DFT results

Q: What does transition-state theory on rev-vdW-DF2//r²SCAN+rVV10 give for the etch step SOCl2(g) → Cl (on 1 Ti) + SOCl (on 1 O and 1 Ti) (SOCl2 breaking its S-Cl bond) on bare anatase TiO2(101) (1.16 nm² cell) (remark: not checked against measurements)?
A: The log₁₀[r(1 Torr, 25 °C)/s⁻¹] for reaction from the gas phase (r per free site) is 4.3, the log₁₀[r(1 Torr, 250 °C)/s⁻¹] for reaction from the gas phase (r per free site) is 2.5, the log₁₀[r(1 Torr, 600 °C)/s⁻¹] for reaction from the gas phase (r per free site) is 1.7, the common logarithm of the rate coefficient in s⁻¹ for crossing the barrier from the adsorbed state at 25 °C is 5.5, the common logarithm of the rate coefficient in s⁻¹ for crossing the barrier from the adsorbed state at 250 °C is 8.3 and the common logarithm of the rate coefficient in s⁻¹ for crossing the barrier from the adsorbed state at 600 °C is 9.8.

Task: estimate the transition-state theory on HSE06-D3(BJ)//r²SCAN+rVV10 result for the etch step (*NH)SiF3 + H2O(g) → *NH2 + SiF3(OH)(g) (H2O breaking the last Si-N back bond) on α-cristobalite SiO2(101) with 4.9 single silanols per nm² (1.63 nm² cell) (remark: r2SCAN+rVV10 missed its lab check on barriers).
Answer: log₁₀[r(1 Torr, 250 °C)/s⁻¹] for reaction from the gas phase (r per free site) -4.4, log₁₀[r(1 Torr, 600 °C)/s⁻¹] for reaction from the gas phase (r per free site) -2.0, common logarithm of the rate coefficient in s⁻¹ for crossing the barrier from the adsorbed state at 25 °C -10.6, common logarithm of the rate coefficient in s⁻¹ for crossing the barrier from the adsorbed state at 250 °C -1.1 and common logarithm of the rate coefficient in s⁻¹ for crossing the barrier from the adsorbed state at 600 °C 4.0

Q: What does transition-state theory on RPBE//r²SCAN+rVV10 give for the reaction SiH3CH3(g) → SiH2CH3* + H* (dissociative adsorption) at two bonded surface atoms (bare Si and bare Si) on otherwise H-terminated Si(110) (surface supercell of 1.25 nm²) (remark: r2SCAN+rVV10 missed its lab check on barriers)?
A: The log10 of the gas-surface reaction rate in s⁻¹ per free site at a reactant gas pressure of 1 Torr and 400 °C is -2.7, the log10 of the gas-surface reaction rate in s⁻¹ per free site at a reactant gas pressure of 1 Torr and 600 °C is -1.7, the log10 of the gas-surface reaction rate in s⁻¹ per free site at a reactant gas pressure of 1 Torr and 800 °C is -1.0 and the log10 of the gas-surface reaction rate in s⁻¹ per free site at a reactant gas pressure of 1 Torr and 1000 °C is -0.6.

Task: estimate the transition-state theory on RPBE//r²SCAN+rVV10 result for the etch step (*N)2SiF2 + H2(g) → (*N)SiHF2 + *NH (H2 breaking the Si-N back bond; once the site has reacted with 1 HF; the site also has a dative bond to *NH2) on (0001) surface of β-Si3N4 with 6.0 NH2 nm⁻² and 6.0 NH nm⁻² (cell area 1.50 nm²) (remark: r2SCAN+rVV10 missed its lab check on barriers).
Answer: log10 of the rate of passing over the activation barrier in s⁻¹ per available site, gas reactant at 1 Torr, 25 °C -29.8, log10 of the rate of passing over the activation barrier in s⁻¹ per available site, gas reactant at 1 Torr, 250 °C -15.5 and log10 of the rate of passing over the activation barrier in s⁻¹ per available site, gas reactant at 1 Torr, 600 °C -8.0

Task: estimate the transition-state theory on HSE06-D3(BJ)//r²SCAN+rVV10 with a ωB97M-V cluster correction result for the reaction SiH3(g) + Cl* → SiH3Cl(g) (abstraction by a radical) at a surface Ge atom next to Ge on Cl-covered Si(001)-2×1 (2.36 nm² cell) (remark: r2SCAN+rVV10 missed its lab check on barriers; a barrierless path may exist).
Answer: log10 of the gas-surface reaction rate in s⁻¹ per free site at a reactant gas pressure of 1 Torr and 400 °C 4.2, log10 of the gas-surface reaction rate in s⁻¹ per free site at a reactant gas pressure of 1 Torr and 600 °C 4.2, log10 of the gas-surface reaction rate in s⁻¹ per free site at a reactant gas pressure of 1 Torr and 800 °C 4.2 and log10 of the gas-surface reaction rate in s⁻¹ per free site at a reactant gas pressure of 1 Torr and 1000 °C 4.3

Task: estimate the transition-state theory on r²SCAN+rVV10 result for the reaction CH3(g) + H* → CH4(g) (abstraction by a radical) at a surface Al atom on H-precovered AlN(0001) (H-covered to 0.75 monolayer, 1.00 nm² periodic surface cell) (remark: this method missed its lab check on barriers).
Answer: log10 of the gas-surface reaction rate in s⁻¹ per free site at a reactant gas pressure of 1 Torr and 1350 °C 4.8, log10 of the gas-surface reaction rate in s⁻¹ per free site at a reactant gas pressure of 1 Torr and 1600 °C 4.6, log10 of the rate coefficient in s⁻¹ for crossing the barrier out of the adsorbed state at 1100 °C 11.0, log10 of the rate coefficient in s⁻¹ for crossing the barrier out of the adsorbed state at 1350 °C 11.2 and log10 of the rate coefficient in s⁻¹ for crossing the barrier out of the adsorbed state at 1600 °C 11.4

Task: estimate the transition-state theory on rev-vdW-DF2//r²SCAN+rVV10 result for the reaction H(g) + Cl* → HCl(g) (abstraction by a radical) at a surface Si atom at a step's edge on otherwise H-terminated 4H-SiC(000-1) with bilayer steps (H on an adjacent Si, 2.62 nm² surface cell) (remark: r2SCAN+rVV10 missed its lab check on barriers).
Answer: log10 of the gas-surface reaction rate in s⁻¹ per free site at a reactant gas pressure of 1 Torr and 1100 °C 4.6, log10 of the gas-surface reaction rate in s⁻¹ per free site at a reactant gas pressure of 1 Torr and 1350 °C 4.8 and log10 of the gas-surface reaction rate in s⁻¹ per free site at a reactant gas pressure of 1 Torr and 1600 °C 4.9

Task: estimate the transition-state theory on rev-vdW-DF2//r²SCAN+rVV10 result for the etch step (*Ge)3GeH + NH3(g) → (*Ge)2GeH(NH2) + *GeH (NH3 breaking the Ge-Ge back bond) on H/Ge(111) at a coverage of one H on every top-layer Ge atom (in-plane cell area of 1.25 nm²) (remark: r2SCAN+rVV10 missed its lab check on barriers).
Answer: log₁₀[r(1 Torr, 25 °C)/s⁻¹] for reaction from the gas phase (r per free site) -28.2, log₁₀[r(1 Torr, 250 °C)/s⁻¹] for reaction from the gas phase (r per free site) -15.0, log₁₀[r(1 Torr, 600 °C)/s⁻¹] for reaction from the gas phase (r per free site) -7.8 and common logarithm of the rate coefficient in s⁻¹ for crossing the barrier from the adsorbed state at 25 °C -21.8